Computed values

r2SCAN run on oxygen vacancy near the a-SiO2/a-InGaZnO4 interface (model 2), 5.3 Å into the amorphous SiO2 from interface 2, total charge 0, reaction: Si-Si + H2 → Si-H + H-Si (remark: one path at one site in one model; may include a change elsewhere in the stack; not checked against measurements) finished: energy of the initial state relative to the neutral site alone and H2 in the gas = -0.04 eV, energy of the transition state relative to the neutral site alone and H2 in the gas = 1.50 eV, energy of the final state relative to the neutral site alone and H2 in the gas = -2.01 eV
RPBE run on a regular Ga-O bond near the interface of amorphous SiO2 on β-Ga2O3(-201), 0.0 Å into the β-Ga2O3 from interface 1, total charge 0, reaction: Ga-O + H2 → Ga-H + H-O (remark: one path at one site in one model; the bonds that change differ from those named; not checked against measurements) finished: energy of the initial state relative to the neutral site alone and H2 in the gas = 1.19 eV, energy of the transition state relative to the neutral site alone and H2 in the gas = 1.25 eV, energy of the final state relative to the neutral site alone and H2 in the gas = 0.25 eV
r2SCAN run on oxygen vacancy near the a-Al2O3/a-InGaZnO4 interface, 6.4 Å into the amorphous InGaZnO4 from interface 1, total charge 0, reaction: the O vacancy + H2 → 2 H on its cations (remark: one path at one site in one model; an end point may not be fully relaxed; not checked against measurements) finished: energy of the initial state relative to the neutral site alone and H2 in the gas = 0.44 eV
HSE06 run on oxygen vacancy near the a-HfO2/a-InGa3Zn2O8 interface, 0.7 Å into the amorphous InGa3Zn2O8 from interface 1, total charge 0, reaction: the O vacancy + H2 → 2 H on its cations (remark: one path at one site in one model; an end point may not be fully relaxed; may include a change elsewhere in the stack; not checked against measurements) finished: energy of the initial state relative to the neutral site alone and H2 in the gas = 0.38 eV, energy of the transition state relative to the neutral site alone and H2 in the gas = 1.81 eV
HISS run on an O vacancy near the interface of amorphous Al2O3 on bixbyite In2O3(001), 0.0 Å into the amorphous Al2O3 from interface 2, total charge 0, reaction: the O vacancy + H2 → 2 H on its cations (remark: one path at one site in one model; not checked against measurements) finished: energy of the initial state relative to the neutral site alone and H2 in the gas = 0.95 eV, energy of the transition state relative to the neutral site alone and H2 in the gas = 1.36 eV, energy of the final state relative to the neutral site alone and H2 in the gas = 0.53 eV
HSE06+D3(BJ) run on S vacancy in the near-interface region of amorphous HfO2 on a single MoS2 layer, 1.5 Å into the monolayer MoS2 from interface 1, total charge 0, reaction: the S vacancy + H2 → 2 H on its cations (remark: one path at one site in one model; not checked against measurements) finished: energy of the initial state relative to the neutral site alone and H2 in the gas = 0.09 eV, energy of the final state relative to the neutral site alone and H2 in the gas = -0.59 eV
r2SCAN+rVV10 run on O vacancy near the Al2O3/cation-terminated In0.5Ga0.5As(001) interface, 0.1 Å into the In0.5Ga0.5As from interface 1, the upper cation-terminated (001) face of In0.5Ga0.5As against Al2O3, total charge 0, reaction: the O vacancy + H2 → 2 H on its cations (remark: one path at one site in one model; an end point may not be fully relaxed; not checked against measurements) finished: energy of the initial state relative to the neutral site alone and H2 in the gas = -0.10 eV, energy of the transition state relative to the neutral site alone and H2 in the gas = 1.88 eV
RPBE run on regular Si-O bond near the interface of SiO2 on the polar faces of 4H-SiC, 0.1 Å into the amorphous SiO2 from interface 1, the Si face, (0001), of 4H-SiC against SiO2, total charge 0, reaction: Si-O + H2 → Si-H + H-O (remark: one path at one site in one model; the reactants have a lower arrangement; not checked against measurements) finished: energy of the initial state relative to the neutral site alone and H2 in the gas = 1.66 eV